Computed values

We ran PBEsol+SOC on rhombohedral NaTmSe2 (space group R-3m) and found that its magnetic moment per atom is 0.4 Bohr magnetons per atom.